Simulation summary

| Formula | Space group | System | Functional | Remark | Result | experiment |
|---|---|---|---|---|---|---|
| chalcopyrite MgSiN2 | #122 | -0.5% axial strain in the [001] direction | DFT-PBEsol | - | lattice constant a 4.618 Å; lattice constant c 7.951 Å; density 3.150 g/cm³; mean distance to the nearest neighbour 1.839 Å; shortest distance from Mg to its first shell of neighbours 2.098 Å; longest distance from Mg to its first shell of neighbours 2.098 Å | unstrained MgSiN2 (Pna21): density 3.12 g/cm³ (X-ray density, X-ray powder diffraction) |
| hexagonal ZnS | #186 | (0001)-plane biaxial strain: +0.8% | DFT-r2SCAN | - | mean electron mass 0.19 m_e | unstrained ZnS (hexagonal (C6v)): electron mass 0.28 m_e (single crystal) |
| rock-salt RbCl | Fm-3m | - | GW (G₀W₀@PBE) | - | theoretical smallest direct gap 7.949 eV | band gap 8.5 eV (rock salt, mostly low-temperature values) |
| SiGe5N8 | Pm | +0.75% biaxial strain in the (001) plane | DFT-r2SCAN | - | lattice constant a 8.025 Å; lattice constant b 3.075 Å; lattice constant c 7.960 Å; density 4.924 g/cm³; mean distance to the nearest neighbour 1.810 Å; shortest distance from N to its first shell of neighbours 1.735 Å | - |
| trigonal ordered Ge0.375Si0.625 | #156 | -1.5% (0001) biaxial strain, out-of-plane dimension fixed | Tersoff (force field) | without LO-TO splitting | top optical phonon 535 cm-1 | - |
| rhombohedral LiAuI2 | #160 | - | DFT-PBEsol | - | hole mass (harmonic mean over directions) 0.199 m_e | - |
| Sr2TiTaO6 | P4/mmm | +0.75% shear strain between [110] and [001] | DFT-r2SCAN | - | theoretical band gap 0.00 eV | - |
| rhombohedral FeCr3Si4 | #146 | - | MACE-MPA-0 (machine-learned potential) | without LO-TO splitting | top optical phonon 429 cm-1 | - |
| AgWP2Se6 | C2 | - | DFT-PBEsol | - | density of states within about 0.2 eV of the Fermi level 0.532 states/eV per atom | - |
| orthorhombic ordered Sn0.25Ge0.75O2 | #71 | - | GLLB-SC | - | hole mass (harmonic mean over directions) 1.705 m_e | - |
| cubic Na3PS4 | #217 | +1.5% axial strain in the [111] direction | DFT-PBEsol | - | lowest optical phonon at the zone centre (negative if imaginary) 80.42 cm⁻¹; mean electronic relative permittivity 4.371; long-wavelength refractive index (mean over directions) 2.091; birefringence (extraordinary less ordinary index) -0.005 | - |
| tetragonal SnPb3Te4 | #123 | - | DFT-PBE | - | mean electron mass 0.13 m_e | - |
| hexagonal NiBN2 | #187 | - | TPSS | - | density of states within about 0.2 eV of the Fermi level 0.421 states/eV per atom | - |
| tetragonal ordered InP0.5As0.5 | #115 | - | GFN1-xTB (tight binding) | - | volume 27.2 Å³/atom | - |
| hexagonal CrVS4 | #187 | - | rVV10 | - | net moment 0.14 μB/atom | - |
| orthorhombic Zr2AlKO6 | #38 | - | SevenNet-0 (machine-learned potential) | - | volume 19.0 Å³/atom | - |
| orthorhombic Ag3Pd | #65 | - | DFT (LDA) | - | volume 15.5 Å³/atom | - |
| monoclinic H4FeNiO4 | #10 | - | r2SCAN+rVV10 | - | net moment 0.60 μB/atom | - |
| SnSi2CGe2 | I-4m2 | - | DFT-r2SCAN | - | volume 19.1 Å³/atom | - |
| LaGdV2O6 | P4/mmm | - | DFT-PBE | not the ground state | energy of formation -2.79 eV/atom | - |
| cubic Ru2Th | #227 | +2% (001) biaxial strain, out-of-plane dimension fixed | DFT-PBEsol | without LO-TO splitting | top optical phonon 225 cm-1 | - |
| monoclinic GdRbSiS4 | #4 | - | PBE+U | - | largest spin moment on one atom 6.870 μB | - |
| trigonal TiO2 | #152 | +1% axial strain in the [11-20] direction | GFN1-xTB (tight binding) | - | energy relative to the unstrained cell 0.245 meV/atom; uniaxial stress, positive in tension 0.458 GPa | - |
| trigonal Co2PdSi6 | #164 | - | DFT (LDA) | - | density 5.488 g/cm³; mean distance to the nearest neighbour 2.272 Å; lattice constant a 3.754 Å; lattice constant c 9.736 Å; mean distance from the Pd site to its 8 nearest neighbours 2.469 Å | - |